Simulation summary

* barium strontium hafnium oxide (BaSrHf₂O₆) [Imm2], under 10 GPa: PBEsol mean electronic relative permittivity 4.656, long-wavelength refractive index (mean over directions) 2.158
* magnesium zinc telluride (MgZn₂Te₃) [P3m1]: PBEsol (remark: doubtful) mean electronic relative permittivity 7.859, long-wavelength refractive index (mean over directions) 2.803
* barium strontium iron hydride (BaSrFeH₆) [F4̄3m], cell parameters taken from BaCaFeH₆: PBEsol (remark: doubtful) mean electronic relative permittivity 4.954
* tantalum oxide (Ta₂O₅) [Pmmn], under 3 GPa: PBE mean electronic relative permittivity 5.404, long-wavelength refractive index (mean over directions) 2.325; vs experiment: Ta2O5 (phase not stated) at ambient pressure: electronic permittivity = 4.84 (refractive index squared), refractive index = 2.28 (at 400 nm)